With r2SCANh, we obtain for Li<sub>2</sub>GeN<sub>2</sub> [No. 14] a theoretical band gap of 4.20 eV.